DFT results

## reactant complex for gas-phase abstraction from InF3 by SiCl3 to give InF2 and SiCl3F, spin doublet
r2SCAN-D4//ωB97X-D3(BJ) results
remark: not checked against measurements
ΔH(298 K) relative to separated reactants: -43.7 kJ/mol

## intermediate in the addition reaction WO2Cl2 + HCHO → W(HCOO)(OH)Cl2 in the gas phase, singlet, whose only reacting bonds are the old H-C and the new C-O
ωB97M-V//ωB97X-D3(BJ) results
remark: not checked against measurements; strong spin-orbit coupling is left out
ΔH(298 K) relative to separated reactants: -30.9 kJ/mol